Simulation summary

Calculations on B2NP (space group R3m) (+1.5% biaxial strain in the (10-10) plane) with PBE0 yield a calculated band gap of 1.59 eV.

With HSE12s, we obtain for AgCuHgSnTe4 (space group I-4) (at 4 GPa) a calculated band gap of 0.48 eV.

With HSE12, we obtain for Nb2MnRu (space group Fm-3m) a calculated band gap of 0.00 eV.

With HSE12s, we obtain for Ta2TiIr (space group Fm-3m) a calculated band gap of 0.00 eV.